{"formula": "CrNi15Sb4", "sg": "P21/m", "xc": "r2SCAN", "compression modulus [GPa]": 189}
{"formula": "Y12Ni6Pb", "sg": "Im-3", "xc": "r2SCAN+rVV10", "compression modulus [GPa]": 62}